Simulation summary

CsK2CdF5 (Immm) by hybrid DFT (HSE06) -> theoretical smallest direct gap 6.565 eV
BaNb2O6 (Pbam), (100) surface, 9.1 Å film by hybrid DFT (HSE06) -> electron affinity 3.0 eV
TiNb2CN2(110) slab (I4/mmm), 4.3 Å slab by HISS (remark: doubtful: it includes the strain energy of another functional's geometry) -> surface energy 1.6 J/m2
MgYCu2(110) slab (Fm-3m), 7.0 Å slab by DFT (PBEsol) (remark: doubtful) -> density of states within about 0.2 eV of the Fermi level 0.637 states/eV per atom